Computed values

(110) surface of molybdenum carrying 3.6 Cl per nm² on the terrace, etch step *MoO2 + *Cl → MoO2Cl(g) (the Mo is an adatom, and takes Cl from the terrace), 1.12 nm² cell; r2SCAN+rVV10; net Bader charge on the reacting Cl atom at the saddle point -0.61 e
(0001) surface of ruthenium carrying 1.0 Cl per nm² on the terrace, etch step *RuO3 + *Cl → RuO3Cl(g) (the Ru is an adatom, and takes Cl from the terrace), 1.01 nm² cell; r2SCAN+rVV10 (remark: a structure isn't fully relaxed); net Bader charge on the reacting Cl atom at the saddle point -0.50 e
W(110) (clean surface), reaction WOCl4 → WOCl3* + Cl* at a full inhibitor layer of butanethiol (bound by BuSH → C4H9* + S* + ½ H2; 2.7 per nm²), 1.48 nm² cell; r2SCAN+rVV10 (remark: an unconfirmed saddle; the inhibitors move aside, over an unknown barrier); Bader partial charge on the reacting Cl atom in the transition-state structure -0.58 e
TiN(100) (clean surface), reaction TiCl4 → TiCl3* + Cl* at a full inhibitor layer of bis(dimethylamino)dimethylsilane (bound by SiMe2(NMe2)2 → SiC4H12N* + C2H6N*; 1.1 per nm²), 1.78 nm² cell; r2SCAN+rVV10; Bader partial charge on the reacting Cl atom in the transition-state structure -0.73 e
(111) surface of copper carrying 1.1 Cl per nm² on the terrace, etch step *CuCl + *Cl → CuCl2(g) (the Cu is an adatom, and takes Cl from the terrace), 0.88 nm² cell; r2SCAN+rVV10 (remark: the saddle may be that of another motion); net Bader charge on the reacting Cl atom at the saddle point -0.56 e
a-HfO₂ with an OH site density of 6.7 sites/nm², reaction O-[C4H12NSi]* + MoCl5 → O-MoCl4* + [C4H12NSi]Cl at a full inhibitor layer of bis(dimethylamino)dimethylsilane (bound by SiMe2(NMe2)2 + H* → SiC4H12N* + C2H7N; 1.7 per nm²), less one molecule per cell,, 1.19 nm² cell; r2SCAN+rVV10 (remark: one patch of a glass that a learned potential made); Bader partial charge on the reacting Cl atom in the transition-state structure -0.65 e
(111) surface of rhodium carrying 6.0 Cl per nm² on the terrace, etch step *RhCl + *Cl → RhCl2(g) (the Rh is an adatom, and takes Cl from the terrace), 0.99 nm² cell; r2SCAN+rVV10 (remark: other bonds change too; r2SCAN+rVV10's magnetism here may be an artefact); net Bader charge on the reacting Cl atom at the saddle point -0.41 e
bare Re(0001), etch step HCl(g) → Cl (on 3 Re) + H (on 3 Re) (HCl breaking its H-Cl bond), 1.05 nm² cell; r2SCAN+rVV10 (remark: the saddle may be that of another motion); net Bader charge on the reacting Cl atom at the saddle point -0.32 e; net Bader charge on the reacting H atom at the saddle point 0.31 e
NiCl₂(101̄4), ligand transfer Cl* + HCOOH → HCOO* + HCl, which hands HCOO to a top Ni atom (originally bonded to 5 Cl), 1.44 nm² cell; r2SCAN+rVV10; net Bader charge on the reacting Cl atom at the saddle point -0.32 e; net Bader charge on the reacting H atom at the saddle point 0.38 e
NiAl(110) surface carrying 1.1 Cl atoms per nm² on its terrace, etch step *Al + *Cl → AlCl(g) (the Al is an adatom, and takes Cl from the terrace), 0.92 nm² cell; r2SCAN+rVV10; net Bader charge on the reacting Cl atom at the saddle point -0.78 e